DFT results

S3 Sn1 Sr1 [Pnma, #62] by HSE06+D3 => magnetization M 0.00 μ_B/atom
BaCaTi2O6 [P4/mmm] by derived from a search for surface states (r2SCAN) (remark: may differ on a face or cut of like energy; the crystal distorts in a learned potential) => bulk bandgap retention at the surface with a semilocal functional 97 %